First-principles data

According to PBEsol, Li2AgNaBa4Te4F4 in #121 has a Ba2AgLiTe2F2–Ba2NaLiTe2F2 mixing energy (P-4m2 endmembers as reference) of 2.677 meV per atom.